DFT results

ωB97X-D3(BJ) run on gas-phase reaction ReF₆ + HCOOH → Re(HCOO)F₅ + HF finished: Re-O distance (new bond in the first product) = 2.13 Å, Re-O Mayer bond order (new bond in the first product) = 1.26, Hirshfeld charge on the Re in the first product = 0.86 e, H-F distance (new bond in the second product) = 0.93 Å, H-F Mayer bond order (new bond in the second product) = 0.97
r²SCAN + Boltzmann transport run on CaAu₂ (Imma, #74) (remark: this method missed its lab check) finished: phonon-limited resistivity at 295 K (along a) = 9.82 μΩ cm, phonon-limited resistivity at 295 K (along b) = 17.8 μΩ cm, phonon-limited resistivity at 295 K (along c) = 12.1 μΩ cm, phonon-limited resistivity at 295 K (averaged over directions) = 12.5 μΩ cm
rev-vdW-DF2 run on bilayer of GaSe-type Ga2SSe (S-Ga-Ga-Se from the bottom) on SnS2 midway between AbC AccA and AbC BaaB stacking, stacking sequence read from the bottom up, capital letters denote anions, lattice-matched by strain (remark: not checked against measurements) finished: electrostatic potential step (vacuum above minus below) = 307.4 mV
HSE06 run on Ge dangling bond (backed by two Si and one Ge) with N in place of the Ge near the interface of SiO2 on relaxed Si0.25Ge0.75(001), 1.4 angstroms inside the Si₀.₂₅Ge₀.₇₅ from interface 1 (remark: one site in one model) finished: net spin moment (charge state +1) = 1 μB, length of the N atom's shortest bond, to Si (charge state +1) = 1.673 Å, intrinsic atomic orbital (IAO) charge of the N atom (charge state +1) = -0.95 e, largest Hirshfeld spin of one atom, on Ge (charge state +1) = 0.52 μB